Calculated properties

We ran vdW-DF-C09 on LiInSi2O6 clinopyroxene (remark: doubtful: it includes the strain energy of another functional's geometry) and found that its enthalpy of formation is -2.5 eV per atom.

When Ti8V4Pd3Au in Cm is calculated with PET-OMAD-S (machine-learned potential), the enthalpy of formation is -0.3 eV per atom.

When a sheet of HfZrSnS6 in R3 (1 layer) is calculated with optB88-vdW (remark: doubtful: it includes the strain energy of another functional's geometry), the enthalpy of formation is -1.2 eV per atom.

When Ta2MoMn in P4/mmm is calculated with HSE06 hybrid DFT (remark: doubtful: it includes the strain energy of another functional's geometry), the enthalpy of formation is 0.2 eV per atom.

When Ca4Ag3PdZn2 in C2 is calculated with r2SCAN+SOC (remark: doubtful: it includes the strain energy of another functional's geometry), the enthalpy of formation is -0.4 eV per atom.

When BaSrZr2O6 in Imm2 is calculated with WC (remark: doubtful: it includes the strain energy of another functional's geometry), the enthalpy of formation is -3.4 eV per atom.

We ran HSE06 hybrid DFT on Zr2PtGe2 in C2/m and found that its enthalpy of formation is -1.0 eV per atom.

When Hf3S4Se2 in P31m is calculated with rev-vdW-DF2 (remark: doubtful: it includes the strain energy of another functional's geometry), the enthalpy of formation is -1.7 eV per atom.